Crystal & Symmetry & Functional & Remark & Result \\
\hline
Co4 Si7 Ta4 & I4/mmm, no. 139 & DFT-r2SCAN & - & r2SCAN work of adhesion to Ru(0001) 4.47 J m⁻²; adhesion-to-cohesion ratio for contact with ruthenium (0001) at the r²SCAN level 0.794 \\
Pt1 Sn3 Sr3 & C2/m, no. 12 & DFT-r2SCAN & - & work of adhesion to the (001) face of MgO calculated with the r²SCAN meta-GGA 0.23 J m⁻²; interface energy with MgO(001) (r2SCAN) 1.30 J m⁻²; r2SCAN wetting ratio W_a/W_c on MgO(001) substrates 0.27 \\
B2 TmTl (110) on cubic Rb2Te (110), lattice match 3 & - & r²SCAN+rVV10 with HSE06 band edges & this method failed a lab check: a barrier's change between two metals on one substrate; 4f levels left out & electron Schottky barrier 0.137 eV; hole Schottky barrier 2.38 eV \\
Fe (110)/ML MoSi2N4 contact & - & r²SCAN+rVV10 & - & energy per unit area to separate the interface into unrelaxed slabs 0.447 J m⁻²; interlayer spacing at the contact 3.16 Å; WF of the contact 4.81 eV; change in vacuum level upon adsorption of the 2D material -0.984 eV \\
C11b TaNi2 (001) on trigonal Mg3Nb6O11 (01-12) & - & r²SCAN+rVV10 with HSE06 band edges & this method failed a lab check: a barrier's change between two metals on one substrate & electron Schottky barrier 0.544 eV; hole Schottky barrier 0.638 eV \\
α-Co2Si (001) on top of cubic CaO (100) & - & r²SCAN+rVV10 & this method failed a lab check: work of separation & W_sep 0.945 J m⁻² \\
orthorhombic Ag2BaSnSe4 (100) on trigonal Si3N4 (10-10) & - & r²SCAN+rVV10 with HSE06 band edges & - & valence-band offset (Ag2BaSnSe4 minus Si3N4) 2.39 eV; conduction-band offset (Ag2BaSnSe4 minus Si3N4) -2.88 eV \\
Sc2 Sr1 Te4 & Pnma, no. 62 & DD-RSH-CAM with spin-orbit coupling & - & calculated energy band gap 1.06 eV \\
cubic NdSe (100) on top of antiferroelectric PbZrO3 (001) & - & r²SCAN+rVV10 & - & minimum interfacial distance 2.40 Å; interface dipole potential 0.405 eV \\
cubic ZnGa2O4 (111) on monoclinic ScAl3N4 (010) [wurtzite (11-20)] & - & r²SCAN+rVV10 with HSE06 band edges & - & valence-band offset (ZnGa2O4 minus ScAl3N4) -1.27 eV; conduction-band offset (ZnGa2O4 minus ScAl3N4) -1.89 eV \\
P6/mmm ZrB2(10-11) on C2/m As2Te3(001) & - & r²SCAN+rVV10 & - & minimum interfacial distance 2.01 Å; interface dipole potential -0.302 eV \\
face-centered cubic Au (111) on top of antifluorite Na2O (111) & - & r²SCAN+rVV10 & - & minimum interfacial distance 2.90 Å; interface dipole potential 2.24 eV \\